Computed values

Task: estimate the HSE06 hybrid DFT result for a (112̄0)-oriented surface of In₃Te₂ [#166] (6.5 Å thick layer) (remark: doubtful).
Answer: workfunction 4.24 eV